DFT results

According to DFT (r2SCAN), a defect pair of hafnium-site indium and oxygen-site fluorine in monoclinic hafnium oxide (net charge 0, at the O lattice position having 3 Hf atoms 2.04 to 2.14 Å away) (remark: such values missed their lab check) has an initial-state O 1s core-level binding energy shift relative to the pristine crystal for an atom 3.3 Å from the defect center of -0.05 eV, an initial-state O 1s core-level binding energy shift relative to the pristine crystal for an atom 3.6 Å from the defect center of 0.06 eV, an initial-state contribution to the O 1s XPS binding-energy shift from the pristine crystal, averaged over 2 atoms 3.7 Å from the defect centre of 0.04 eV, an initial-state O 1s core-level binding energy shift relative to the pristine crystal for an atom 3.8 Å from the defect center of 0.06 eV, an initial-state O 1s core-level binding energy shift relative to the pristine crystal for an atom 4.1 Å from the defect center of 0.12 eV and an initial-state O 1s core-level binding energy shift relative to the pristine crystal for an atom 4.6 Å from the defect center of 0.14 eV.